DFT results

At the DFT-LDA level, FeCo2GaC in No. 123 shows a density of states within about 0.4 eV of the Fermi level of 1.054 states/eV per atom, a spin polarisation near the Fermi level of -16.51 % and a largest spin moment on one atom of 0.350 μB.

At the GGA-PBEsol level, Ca3Fe2PbO9 in No. 164 shows a density of states within about 0.4 eV of the Fermi level of 0.256 states/eV per atom, a spin polarisation near the Fermi level of -64.45 %, a shear modulus (Hill average) of 52.80 GPa, a Young's modulus (Hill average) of 130.6 GPa, an elastic constant C11 of 191.6 GPa and an elastic constant C12 of 68.30 GPa.

According to HSE, Hf2ZrC in No. 12 has a density of states within about 0.4 eV of the Fermi level of 0.635 states/eV per atom, a highest zone-centre vibration of the computed cell of 604.4 cm⁻¹ and an energy of mixing from Zr3C and Hf3C in the Immm structure of 14.66 meV/atom.

According to r²SCAN, ordered HfSi0.5Ge0.5 in No. 31 has a density of states within about 0.4 eV of the Fermi level of 0.245 states/eV per atom, a highest zone-centre vibration of the computed cell of 354.4 cm⁻¹ and an energy of mixing from HfSi and HfGe in the Pnma structure of 12.00 meV/atom.

At the vdW-DF3-opt1 level, Sc3Ir3Co3Al2In in No. 44 shows a density of states within about 0.4 eV of the Fermi level of 0.375 states/eV per atom.

At the optB86b-vdW level, NbWVO9 in No. 156 shows a density of states within about 0.4 eV of the Fermi level of 0.544 states/eV per atom and a largest spin moment on one atom of 0.001 μB.

According to GGA-PBEsol, Nb6Pt3CuNi2 in No. 12 (at 5 GPa) has a density of states within about 0.4 eV of the Fermi level of 0.665 states/eV per atom.

According to HSE, AuPdSb in No. 198 (remark: doubtful) has a density of states within about 0.4 eV of the Fermi level of 0.340 states/eV per atom.